DFT results

Crystal & Symmetry & measured & Theory & E$_{form}$ [eV atom⁻¹] \\
\hline
AlCs$_2$S$_4$Sc & C2 & - & r2SCAN+rVV10 & -1.72 \\
Cr$_2$LuO$_8$Y & I-4m2 & - & r2SCAN+U & -2.77 \\
LiCaH3 & Pm-3m & - & r2SCAN+rVV10 & -0.58 \\
lonsdaleite (C) & P6$_3$/mmc & C (diamond, Fd-3m): formation enthalpy 1.896 kJ/mol, or 0.01965 eV/atom (298 K) & r2SCAN+D3 & 0.12 \\